strontium-doped ZrO2, antipolar orthorhombic phase (Pbca), 3.12% of cation sites doped, 1.56% of oxygen sites vacant as compensation, on a (001) polar-phase template at +2% epitaxial strain, in its own energetically favored orientation, one Zr31SrO63 quasirandom configuration by r2SCAN+rVV10 -> mean atomic charge of Sr from Bader analysis 1.61 e, mean atomic charge of Zr from Bader analysis 2.68 e, mean atomic charge of O from Bader analysis -1.35 e